- bare TiN(100) surface relative to an amorphous Si₃N₄ surface with NH₂ and NH densities of 4.3 and 4.3 nm⁻², initial uptake of tricarbonyl(trimethylenemethane)ruthenium after the inhibitor trichloro(propyl)silane (100 Pa; a full layer wherever it stays), 10 Pa precursor partial pressure: transition-state theory on r2SCAN+rVV10 (no better than guessing on published processes) (remark: this method missed its lab check on sticking probabilities; first steps on ideal surfaces, not a film's selectivity; one patch of a glass that a learned potential made; the limits are for a further step that takes 1 s or no time; the slab has a lower form; this approach missed its lab check on selectivity; uptake on Si3N4 is rough; uptake on TiN(100) is rough) log₁₀ of uptake rate on TiN(100) over Si₃N₄ (lower limit, 250 °C) 11.6, log₁₀ of uptake rate on TiN(100) over Si₃N₄ (lower limit, 350 °C) 7.6, upper limit of lg(R_TiN(100)/R_Si₃N₄) at T = 250 °C 12.7, upper limit of lg(R_TiN(100)/R_Si₃N₄) at T = 350 °C 10.3